Simulation summary

When Ba4GeTeIBr in P2/m is calculated with LDA (remark: doubtful: it includes the strain energy of another functional's geometry), the alloy formation enthalpy from the P2/m parent compounds Ba4GeTeI2 and Ba4GeTeBr2 is -7.539 meV per atom.